Simulation summary

According to r²SCAN+rVV10, bis(tert-butylimido)bis(dimethylamido)molybdenum adsorbed on a full inhibitor layer of aniline (bound by aniline → C6H6N* + ½ H2; 4.5 per nm²), less one molecule per cell, on bare (100) face of TiN (1.78 nm² supercell) has a shortest H···H distance between the molecule and an inhibitor of 2.08 Å, a z-position of the precursor Mo relative to the top heavy atom of the undisturbed layer of 3.5 Å and a Q<sub>Bader</sub>(adsorbate) of -0.02 e.
According to r²SCAN+rVV10, bis(diethylamino)silane adsorbed on a full inhibitor layer of (dimethylamino)trimethylsilane (bound by SiMe3(NMe2) → SiC5H14N* + ½ H2; 1.9 per nm²) on bare Ru(0001) slab (1.57 nm² supercell) (remark: it binds more strongly between the inhibitors) has a shortest H···H distance between the molecule and an inhibitor of 2.13 Å, a z-position of the precursor Si relative to the top heavy atom of the undisturbed layer of 1.8 Å and a Q<sub>Bader</sub>(adsorbate) of -0.01 e.
At the r²SCAN+rVV10 level, tricarbonyl(trimethylenemethane)ruthenium adsorbed on a full inhibitor layer of butanethiol (bound by BuSH + OH* → C4H9S* + H2O; 3.8 per nm²) on amorphous-like RuO<sub>2</sub> layer on Ru(0001) with 3.8 surface OH per nm² (modelling Ru's native oxide) (1.57 nm² supercell) (remark: one patch of a glass that a learned potential made) shows a shortest H···H distance between the molecule and an inhibitor of 2.16 Å, a z-position of the precursor Ru relative to the top heavy atom of the undisturbed layer of 0.5 Å and a Q<sub>Bader</sub>(adsorbate) of -0.01 e.
According to r²SCAN+rVV10, tricarbonyl(2,3-dimethylbutadiene)ruthenium adsorbed on a full inhibitor layer of (dimethylamino)trimethylsilane (bound by SiMe3(NMe2) + H* → SiC3H9* + C2H7N; 2.8 per nm²) on a-SiO<sub>2</sub> with an OH site density of 4.1 sites/nm² (1.45 nm² supercell) (remark: one patch of a glass that a learned potential made; the slab has a lower form) has a shortest H···H distance between the molecule and an inhibitor of 2.17 Å, a z-position of the precursor Ru relative to the top heavy atom of the undisturbed layer of 2.4 Å and a Q<sub>Bader</sub>(adsorbate) of -0.01 e.
At the r²SCAN+rVV10 level, tetrakis(tert-butoxo)hafnium adsorbed on a full inhibitor layer of ethanol (bound by EtOH → C2H5O* + ½ H2; 4.7 per nm²) on bare Cu(111) slab (1.48 nm² supercell) (remark: the inhibitors move aside, over an unknown barrier) shows a shortest H···H distance between the molecule and an inhibitor of 2.18 Å, a z-position of the precursor Hf relative to the top heavy atom of the undisturbed layer of 3.3 Å and a Q<sub>Bader</sub>(adsorbate) of -0.01 e.
According to r²SCAN+rVV10, bis(ethylcyclopentadienyl)ruthenium adsorbed on a full inhibitor layer of bis(dimethylamino)dimethylsilane (bound by SiMe2(NMe2)2 → SiC6H17N2* + ½ H2; 2.0 per nm²) on bare Mo(110) (1.54 nm² cell) has a shortest H···H distance between the molecule and an inhibitor of 2.15 Å, a z-position of the precursor Ru relative to the top heavy atom of the undisturbed layer of 1.9 Å and a Q<sub>Bader</sub>(adsorbate) of 0.00 e.
According to r²SCAN+rVV10, bis(tert-butylimido)bis(dimethylamido)molybdenum adsorbed on a full inhibitor layer of acetic acid (bound by AcOH → C2H3O2* + ½ H2; 7.4 per nm²), less one molecule per cell, on bare W(110) slab (1.48 nm² supercell) has a shortest H···H distance between the molecule and an inhibitor of 2.34 Å, a z-position of the precursor Mo relative to the top heavy atom of the undisturbed layer of 4.7 Å and a Q<sub>Bader</sub>(adsorbate) of 0.00 e.
At the r²SCAN+rVV10 level, tetrakis(dimethylamido)hafnium adsorbed on a full inhibitor layer of methoxytrimethylsilane (bound by SiMe3(OMe) + H* → SiC3H9* + CH4O; 2.5 per nm²) on a-HfO<sub>2</sub> with an OH site density of 6.7 sites/nm² (1.19 nm² supercell) (remark: one patch of a glass that a learned potential made) shows a shortest H···H distance between the molecule and an inhibitor of 2.10 Å, a z-position of the precursor Hf relative to the top heavy atom of the undisturbed layer of 0.5 Å and a Q<sub>Bader</sub>(adsorbate) of 0.00 e.